1. monoclinic HfO2(-111) hydroxylated to 2.3 bridged and 2.3 terminal OH groups/nm², C atom (in C12H30HfN3; bonded to 2 H, N, C and Hf) of the adsorbed product of the step O-H* + Hf(NEt2)4 → O-Hf(NEt2)3* + HNEt2, coverage 0.76 per nm²: HSE06 ΔSCF on r²SCAN+rVV10 geometries (remark: not checked against measurements; the product may have lower forms) core-level C 1s binding-energy shift (relative to C bonded to 2 H, N and C in gaseous Hf(NEt2)4) 0.12 eV
2. Ru(0001), with a quarter layer of O in hcp hollows (2×2), C atom (bonded to 3 H and N; one of 8 alike) of intact adsorbed Zr(NMe2)4, coverage 0.99 per nm²: PBEsol ΔSCF on r²SCAN+rVV10 geometries (remark: not checked against measurements) C 1s core-level shift (CLS) referenced to C bonded to 3 H and N in a free Zr(NMe2)4 molecule, with the adsorbate-free substrate's work function added -0.89 eV
3. α-cristobalite SiO2(101) with 4.9 single silanols per nm², C atom (in CH4Cl2HfN; bonded to 3 H and N) of the adsorbed product of the step O-HfCl3* + MeNH2 → O-HfCl2(NHMe)* + HCl (earlier: HfCl4 binds at O-H and loses Cl as HCl), coverage 0.61 per nm²: r²SCAN ΔSCF on r²SCAN+rVV10 geometries (remark: not checked against measurements; the product may have lower forms) core-level C 1s binding-energy shift (relative to C bonded to 3 H and N in gaseous MeNH2) -0.51 eV, initial-state part of the C 1s shift (relative to C bonded to 3 H and N in gaseous MeNH2) 0.69 eV, final-state (screening) part of the C 1s shift (relative to C bonded to 3 H and N in gaseous MeNH2) -1.20 eV
4. amorphous Al2O3 bearing 7.2 OH groups per square nanometer, C atom (in a molecule with no bond to the surface; bonded to 3 H and Si; C-Si 1.84 Å) of intact adsorbed SiMe3Cl, coverage 0.90 per nm²: HSE06 ΔSCF on r²SCAN+rVV10 geometries (remark: not checked against measurements; one small patch, and a learned potential made the glass; the surface is metastable, as it has a lower form; at best metastable, as a reacted form is lower) C 1s CLS (ref.: C bonded to 3 H and 1 Si in gas-phase TMSCl) -1.59 eV